First-principles data

r2SCAN gives Nb$_2$RuPt intermetallic (space group P4/mmm) a theoretical band gap of 0.00 eV.

r2SCAN+U gives NpCs$_2$O$_2$Cl$_4$ (space group C2/m) a theoretical band gap of 2.13 eV.

HSE06 predicts that K3V3O8 (space group P-3m1) has a theoretical band gap of 2.83 eV.

HSE06 gives Ba2TaAs3 (space group Cmce) a theoretical band gap of 0.57 eV.

r2SCAN gives Zr$_4$NiZn intermetallic (space group I422) a theoretical band gap of 0.00 eV.

HSE06 gives yttrium silver chloride (YAg$_3$Cl$_6$) (space group R$\bar{3}$) a theoretical band gap of 4.45 eV.

HSE06 gives thallium scandium plutonium sulfide (Tl$_2$ScPuS$_4$) (space group P2/m) a theoretical band gap of 1.73 eV.

HSE06 gives lithium zirconium tungsten nitride (Li$_2$ZrWN$_4$) (space group Pmn2$_1$) a theoretical band gap of 3.17 eV.

HSE06 gives Sr3SeO6 (space group P21/c) a theoretical band gap of 4.75 eV.

HSE06 gives BaBON (space group P2$_1$/c) a theoretical band gap of 4.07 eV.

HSE06 predicts that Ca3HgCl8 (space group R-3m) has a theoretical band gap of 3.65 eV.

r2SCAN+rVV10 predicts that Tl2HgThBr6 (space group R3) has a theoretical band gap of 3.56 eV.

HSE06 predicts that cerium silver bromide (Ce$_2$AgBr$_8$) (space group C2/m) has a theoretical band gap of 0.59 eV.

HSE06 gives Sc$_3$BrCl$_7$ (space group Cm) a theoretical band gap of 0.00 eV.

HSE06 gives Zn$_2$K$_2$TeO$_6$ (space group C2/m) a theoretical band gap of 4.03 eV.

r2SCAN+rVV10 gives Sr$_3$SiCl$_2$ (space group Immm) a theoretical band gap of 0.06 eV.